Within ωB97X-D3(BJ), gaseous TiH2Cl2⁺ (doublet, rearranged, cation of: dichlorodihydridotitanium) is found to have a closest Ti-H distance of 2.049 Å and a closest Ti-Cl distance of 2.129 Å.